Calculated properties

When Re4AsS8Br2 (P-1) is calculated with r2SCAN+rVV10, the crystal density is 6.20 g/cc, the energy relative to competing phases is 21 meV per atom and the cohesion energy is 4.71 eV/atom.

When TaTi2BiNa2O3F12 (Cc) is calculated with r2SCANh (remark: without LO-TO splitting), the top zone-centre optical mode is 955 1/cm.

We ran r2SCAN on ZnCuYAs2 (P3m1) (temperature: 300) and found that its highest principal lattice thermal conductivity (LTC) at room temperature from an r2SCAN phonon BTE calculation is 4.18 W m⁻¹ K⁻¹, its average lattice thermal conductivity κL at room temperature without isotope scattering (Boltzmann transport equation, r2SCAN) is 3.32 W m⁻¹ K⁻¹, its four-phonon scattering fraction for heat-carrying modes at room temperature from the Boltzmann transport equation with r2SCAN is 19.2 %, its phonon MFP at 50% of cumulative κL at room temperature from the Boltzmann transport equation with r2SCAN is 32.7 nm, its a-axis lattice thermal conductivity at room temperature (r2SCAN, phonon BTE) is 4.18 W m⁻¹ K⁻¹ and its lattice thermal cond. κ_latt ∥ b (T = 300 K, r2SCAN, Boltzmann eq.) is 4.18 W m⁻¹ K⁻¹.

We ran first-order quasi-harmonic phonons in HSE06 (with r2SCAN's k-mesh correction) on β-Ge3N4 (P63/m) and found that its quasi-harmonic atomic volume at room temperature (HSE06) is 12.37 A^3/atom and its proportion of the positive thermal expansion contribution cancelled by negative-Grüneisen phonons at room temperature in HSE06 is 29 %.

When Bi3S4Br (C2/m) is calculated with r2SCAN, the formation energy per atom is -0.46 eV/atom.

We ran r2SCAN on a (321)-oriented MgBa4Sb3O12 surface (Im-3m) and found that its surface energy σ is 0.84 J/m2.

We ran r2SCAN+U on ZrNb2V2O6 (Cmcm) and found that its crystal density is 6.34 g/cc.

When CsSiAsTe (P63mc) is calculated with r2SCAN, the calculated VBM–CBM gap is 1.98 eV.

When Ti5Al2MgN9H2 (R3m) is calculated with r2SCAN, the formation energy per atom is -1.43 eV/atom.

We ran r2SCAN on AlIn2Ag2CuMg6 (P4/mmm) and found that its mean atomic volume is 19.3 A^3/atom.

When Ti9O2N4 (P-3c1) is calculated with r2SCAN, the ωp,mid/ωp,max (principal values) is 0.91, the flat-surface solar absorptance is 46 %, the luminous transmittance in daylight (200 nm film) is 0.00 %, the plasmonic quality factor −ε1/ε2 at 555 nm is 0.00, the optical reflectivity at a wavelength of 555 nm is 49 % and the ΔR between polarizations at 555 nm is 4 points.

We ran HSE06 on sulvanite-type VCu3Te4 (P-43m) and found that its calculated minimum direct band gap is 1.34 eV and its calculated band gap with SOC is 0.99 eV.

When WLiAs (F-43m) (NM calculation) is calculated with r2SCAN+rVV10, the calculated VBM–CBM gap is 0.00 eV.

When MgWC2 (P63/mmc) (no spin) is calculated with HSE06, the formation energy per atom is 0.34 eV/atom.

When AuSbTe (C2/c) (temperature: 300, bands: hse06, carriers: holes, doping: 19) is calculated with strained cells' stresses (r2SCAN+rVV10), the longitudinal elastic constant supplied to AMSET is 72 GPa.

When NbScO4 (P21/c) is calculated with HSE06, the mean atomic volume is 11.8 A^3/atom.

We ran r2SCAN+rVV10 on InZn2OF5 (Cmm2) and found that its crystal density is 5.43 g/cc and its cohesion energy is 3.96 eV/atom.

We ran Boltzmann equation in PET-MAD, on a structure that the potential relaxed and DFT didn't on CdMgS2 (R3m) (temperature: 300) and found that its mean lattice thermal conductivity κL at room temperature (BTE, machine learning potential) is 9.27 W m⁻¹ K⁻¹, its largest eigenvalue of the κl tensor at room temperature (MLIP + BTE) is 11.61 W m⁻¹ K⁻¹, its lowest directional lattice thermal conductivity at room temperature from the Boltzmann transport equation with a machine-learning interatomic potential is 4.60 W m⁻¹ K⁻¹, its lattice thermal conductivity anisotropy ratio κ_max/κ_min at room temperature (BTE, machine-learned potential) is 2.52, its average lattice thermal conductivity without isotope scattering at room temperature from the Boltzmann transport equation with a machine-learned interatomic potential is 9.61 W m⁻¹ K⁻¹ and its average phonon linewidth as a percentage of frequency at room temperature from a BTE calculation with a machine learning potential (MLP) is 1.00 %.

We ran HSE06 on BeK2GeS4 (C2) and found that its calculated VBM–CBM gap is 3.85 eV.

We ran r2SCAN on IrB (P-6m2) and found that its net magnetization is 0.00 Bohr magnetons per atom.

We ran r2SCAN, with independent particles on BiGa2Sb2 (P3m1) (gap: HSE06, wavelength: 365, period: 100, width: 30, height: 150) and found that its Re(ñ) of the film at 365 nm is 3.26 and its film extinction coefficient at 365 nm is 3.28.

We ran r2SCAN on a (10-14)-oriented WSc6O12 surface (R-3) and found that its surface energy σ is 1.31 J/m2.

When Ga2Zn4Te5 (I41/amd) (gap: HSE06, wavelength: 918, thickness: 500) is calculated with an independent-particle absorption spectrum (r2SCAN+rVV10, shifted to HSE06's gap), the calculated optical absorption edge minus bandgap is 0.80 eV, the 918 nm refractive index is 3.10 and the double refraction for 918 nm light is 0.079.

When CaHg(O2)2 (P21/c) is calculated with an independent-particle absorption spectrum (r2SCAN, shifted to G0W0's gap), the calculated optical absorption edge minus bandgap is 0.15 eV, the double refraction for 589 nm light is 0.037 and the 589 nm refractive index is 2.10.

We ran r2SCAN on a (100)-oriented GaPd2Li surface (I4/mmm) and found that its work function Φ is 4.04 eV.

We ran r2SCAN on the (30-31) surface of ScGa3S6 (P-31c) and found that its surface energy σ is 0.32 J/m2.

When Mn10Co3N13 (R3m) is calculated with r2SCAN, the bulk elastic modulus is 203 GPa.

When Ba2Ge4Te3Se7 (R32) is calculated with r2SCAN+rVV10, the bulk elastic modulus is 29 GPa.

We ran r2SCAN on AlRu3B2 (Pmm2) and found that its crystal density is 8.74 g/cc, its energy relative to competing phases is 37 meV per atom, its cohesion energy is 6.25 eV/atom and its density of states at the Fermi energy is 0.30 per eV per atom.

We ran r2SCAN on GaAl5 (P63/mmc) and found that its crystal density is 3.52 g/cc, its energy relative to competing phases is 31 meV per atom, its cohesion energy is 3.44 eV/atom and its density of states at the Fermi energy is 0.35 per eV per atom.

When Al8Ca12Sb15As (Pm) is calculated with r2SCAN, the crystal density is 4.14 g/cc, the energy relative to competing phases is 5 meV per atom and the cohesion energy is 3.50 eV/atom.

When TiZnLi2O4 (I-42m) is calculated with r2SCAN+U, the mean atomic volume is 11.0 A^3/atom.